Computed values

| Crystal | System | Functional | Remark | E(heaped or upright) − E(flat-lying) [eV] |
|---|---|---|---|---|
| 4-atom Mg cluster on CH3-covered Si(111) with full coverage of one CH3 on each top-layer Si atom | without surface reaction | rev-vdW-DF2 | the same calculation in r2SCAN+rVV10 missed its lab check | -0.37 |
| 2-atom Pd cluster on α-cristobalite SiO2(101) with 4.9 F per 100 Å² | without surface reaction | rev-vdW-DF2 | the same calculation in r2SCAN+rVV10 missed its lab check | 0.34 |